Simulation summary

Co, (0001)-cut slab, approximately 14 Å thick, with Ni on the outermost Co sites; r²SCAN; density of states within about 0.2 eV of the Fermi level: 0.856 states/eV per atom; spin polarisation near the Fermi level: -68.73 %; largest spin moment on one atom: 1.983 μB
monoclinic YScTa$_{2}$O$_{8}$ (P2, #3); GGA-PBEsol (remark: doubtful); hole mass (harmonic mean over directions): 2.700 m_e
zinc-blende Sn$_{0.5}$Ge$_{0.5}$, indium at the tin position, 1 out of 16; r²SCAN; substitution energy: 0.16 eV
orthorhombic Co$_{2}$PdNi (Pmmm, #47); SevenNet-0 (machine-learned potential); shear modulus (Hill average): 65.43 GPa; Young's modulus (Hill average): 177.7 GPa; Poisson's ratio (Hill average): 0.358; longitudinal speed of sound in a polycrystal: 5.526 km/s; transverse speed of sound in a polycrystal: 2.602 km/s; elastic Debye temperature: 379.2 K